{"formula": "β-Sn", "case": "(100) facet", "experimental value": "Sn (I41/amd): mean surface energy 0.685 J/m² (at the melting point)", "xc": "r2SCAN meta-GGA", "γ_surf [J/m2]": 0.50}
{"formula": "monoclinic BaPd2SnSb", "sg": "P21/m", "case": "(103) facet", "xc": "r2SCAN meta-GGA", "γ_surf [J/m2]": 0.73}
{"formula": "cubic Cu3Ge", "sg": "Pm-3m", "case": "(111) facet", "xc": "r2SCAN meta-GGA", "γ_surf [J/m2]": 1.02}
{"formula": "trigonal Zr2CH", "sg": "P3m1", "case": "(0001) facet", "xc": "r2SCAN meta-GGA", "γ_surf [J/m2]": 1.21}
{"formula": "orthorhombic KCdCl3", "sg": "Pnma", "case": "(011) facet", "xc": "r²SCAN+rVV10", "γ_surf [J/m2]": 0.38}
{"formula": "tetragonal Ba3Nb5O15", "sg": "P4/mbm", "case": "(110) facet", "xc": "r2SCAN meta-GGA", "γ_surf [J/m2]": 1.02}
{"formula": "monoclinic NiZr2S4", "sg": "Cm", "case": "(001) facet, nonmagnetic calculation", "xc": "r2SCAN meta-GGA", "γ_surf [J/m2]": 0.54}
{"formula": "Sr17Cu18AgP18", "sg": "C2", "case": "(100) surface", "xc": "r2SCAN meta-GGA", "γ_surf [J/m2]": 0.81}